Simulation summary

## tetragonal Ti3Pd5 in P4/mmm, +1.2% strain applied along the [100] axis
r²SCAN results
cell parameter along the c axis: 11.44 Å
ρ_calc: 9.124 g/cm³
mean distance to the closest neighbouring atom: 2.661 Å
shortest bond length from Pd to its first coordination sphere: 2.610 Å
maximum first-shell Pd–neighbour separation r_max: 3.314 Å
strain averaged over the two transverse directions: -0.532 %
observed: unstrained Ti3Pd5 (tetragonal tP8, P4/mmm): a = 3.263, c = 11.436 Å

## SnZr3Se6Te2 in P3m1, at 4.5 GPa
rev-vdW-DF2 results
electronic DOS in a window of about ±0.4 eV centered on the Fermi energy: 0.312 states/eV per atom

## NbW4Mo5 in P4/mmm
PET-OMat-S (machine-learned potential) results
incompressibility: 260 GPa

## trigonal SnGeSb in P-3m1
r²SCAN results
E_f: 0.15 eV atom⁻¹

## monoclinic Cu2ZnGeSTe3 in Cm, +2.4% biaxial (001) strain at constant perpendicular cell length
HSE results
remark: doubtful
theoretical VBM–CBM gap: 0.45 eV

## tetragonal Pt5ZnSi in P4/mmm
HISS+SOC results
remark: doubtful
electronic DOS in a window of about ±0.2 eV centered on the Fermi energy: 0.381 states/eV per atom

## trigonal TiTaSTe3 in P3m1, lattice fixed to that of ZrTaSTe3
HSE06+D3(BJ) results
electronic DOS in a window of about ±0.2 eV centered on the Fermi energy: 0.497 states/eV per atom

## Ca5MgTe5S in Cm, +1.5% biaxial strain in the (100) plane, other dimensions held
r²SCAN results
remark: doubtful
CBM effective mass: 0.40 m₀

## rhombohedral Ta2Si5C7 in R3m
PET-OMat-S (machine-learned potential) results
wavenumber of the lowest-lying optical phonon at the Brillouin zone centre (negative if imaginary): 46.63 cm⁻¹

## cubic LiPbBr3 in Pm-3m
GW (G0W0@r2SCAN) results
theoretical VBM–CBM gap: 2.83 eV

## tetragonal Mg3Hg2Se5 in I-4m2, (001) biaxial strain, ε = -0.75%
GGA-PBEsol results
cell volume per atom: 27.2 Å³/atom

## orthorhombic CoAlSn in Pnma
PET-OMat-S (machine-learned potential) results
remark: without LO-TO splitting
maximum zone-center phonon frequency (no LO-TO splitting): 328 cm⁻¹

## hexagonal PtAg4In in P-6m2
MACE-MPA-0 (machine-learned potential) results
remark: without LO-TO splitting
maximum zone-center phonon frequency (no LO-TO splitting): 163 cm⁻¹

## rhombohedral La2NiCdO6 in R-3
rSCAN results
remark: doubtful: it includes the strain energy of another functional's geometry
E_f: -2.45 eV atom⁻¹

## PbCd3S4 in Pm, +1.5% biaxial strain in the (001) plane
LDA results
theoretical VBM–CBM gap: 0.65 eV

## tetragonal ZnSe in P42/mnm, (100) biaxial strain, ε = -1.5%
HSE results
theoretical direct gap Eg,dir: 2.541 eV
mh* (harmonic average over directions): 0.379 m₀
elastic strain energy: 2.591 meV/atom
average in-plane stress (σxx + σyy)/2 (tensile > 0): -1.079 GPa
observed: ZnSe (F-43m): band gap 2.7 eV (p-type); unstrained ZnSe (phase not stated): hole mass 0.6 m_e (300 K, zincblende and wurtzite not distinguished)

## tetragonal PtNi3 in I4/mmm
r2SCAN+rVV10 results
E_f: -0.09 eV atom⁻¹

## monoclinic NiGe2P3 in Cm
r²SCAN results
E_f: -0.17 eV atom⁻¹

## rhombohedral CrO2 in R3m, lattice fixed to that of MoO2
r2SCAN+D3(BJ) results
electronic DOS in a window of about ±0.2 eV centered on the Fermi energy: 0.322 states/eV per atom
mean Fermi speed: 2.312 10⁵ m/s
elastic modulus C33: 19.45 GPa
Poisson's ratio (Hill): 0.106

## monoclinic Na2Li4Ac2BiSb3 in Cm
HSE results
E_f: -0.95 eV atom⁻¹

## Y2Mg3Si2 in C2/m
PET-OMat-S (machine-learned potential) results
incompressibility: 59 GPa

## monoclinic CsHgAlP2 in C2/m
SCAN results
CBM effective mass: 0.24 m₀

## Pd2CoNi4 in Imm2, on the lattice of Fe2CoNi4
r²SCAN results
electronic DOS in a window of about ±0.2 eV centered on the Fermi energy: 0.984 states/eV per atom
spin polarisation of the electronic states near the Fermi level: -75.77 %
largest on-site spin moment: 2.045 μ_B

## 27R-SiC
GGA-PBEsol results
CBM effective mass: 0.38 m₀
observed: SiC (phase not stated): electron mass 0.6 m_e

## monoclinic Zr2VS4Se2 in Cm
vdW-DF2 results
electronic DOS in a window of about ±0.2 eV centered on the Fermi energy: 0.480 states/eV per atom
spin polarisation of the electronic states near the Fermi level: 90.94 %
largest on-site spin moment: 1.226 μ_B

## rhombohedral Ta4C3P in R-3m
LDA results
E_f: -0.65 eV atom⁻¹

## hexagonal ZrCu2Ga in P63/mmc
GGA-PBEsol results
cell volume per atom: 14.9 Å³/atom

## triclinic Li2HgSiS3Se in P1
r²SCAN results
energy per atom referenced to the Cm-ordered phase with 67% unlike pairs: 3.808 meV/atom

## tetragonal Cd2Be3O5 in I-4m2
HSE results
CBM effective mass: 0.37 m₀

## tetragonal Ba2FeTaO6 in P4/mmm
r²SCAN results
remark: not the ground state
ρ_calc: 7.483 g/cm³
mean distance to the closest neighbouring atom: 2.148 Å
lattice constant a: 4.024 Å
cell parameter along the c axis: 8.323 Å
mean Ba-site bond distance (CN = 12): 2.886 Å

## hexagonal ScPdSn in P-62m, +1% strain applied along the [0001] axis
r²SCAN results
cell volume per atom: 19.6 Å³/atom

## monoclinic ZrTiO4 in C2/m
GGA-PBEsol results
CBM effective mass: 0.81 m₀